Calculated properties

MACE-MPA-0 (machine-learned potential) predicts that Sc<sub>3</sub>Y<sub>2</sub>N<sub>5</sub> (Immm) has a min. optical phonon freq. at Γ (imag. as negative) of 140.6 cm^-1.
PBE+D3(BJ) predicts that W<sub>4</sub>As<sub>3</sub>Te<sub>2</sub>I<sub>3</sub> (Pm) has a volume of 23.0 Å3/atom.
DFT (PBE) gives CoNi2B3 (C2/m) a D<sub>calc</sub> of 7.232 g cm⁻³, a mean nearest-neighbour (NN) spacing of 1.940 Å, a length of lattice vector a of 7.294 Å, a cell length b of 2.931 Å, a cell length c of 8.970 Å and a lattice parameter β (conventional cell) of 90.14 deg.
DFT (PBEsol) predicts that rocksalt titanium monoboride has a compression modulus of 184 GPa.
DFT-LDA predicts that Zr2CoNiSi4 (Pm) (+0.75% biaxial strain in the (001) plane) has an average DOS within approximately ±0.2 eV of the Fermi level of 0.349 states/eV per atom.
HSE06@PBE predicts that Ga<sub>3</sub>Al<sub>5</sub>N<sub>8</sub> (P3m1) (38% unlike-species pairs, P3m1 ordering) has a calculated band gap of 4.38 eV.
DFT (PBE) predicts that KCdCO<sub>3</sub>F (P-6m2) (remark: doubtful) has a direction-averaged hole mass m<sub>h</sub> (harmonic mean) of 5.556 m_0.
PBE+U gives HZO (Pc) a calculated direct band gap of 3.824 eV.
PBE+D2 gives MnPd<sub>2</sub>As (Fm-3m) a calculated band gap of 0.00 eV.
DFT (PBE) gives Sn4GeC3 (P-43m) a D<sub>calc</sub> of 6.239 g cm⁻³, a mean nearest-neighbour (NN) spacing of 2.304 Å, a length of lattice vector a of 5.375 Å and a ⟨d⟩ from the Sn site to its 3 NNs of 2.275 Å.
DFT (PBE) predicts that Ti<sub>4</sub>C<sub>3</sub>N (R-3m) has a volume of 10.1 Å3/atom.
PET-OMAD-S (machine-learned potential) predicts that MgCdHg<sub>3</sub>ZnTe<sub>6</sub> (P1) (+3.6% strain along the [010] axis, no transverse cell relaxation) has an energy difference ΔE with respect to the unstrained lattice of 7.680 meV per atom and a uniaxial stress (+ tensile, − compressive) of 2.002 GPa.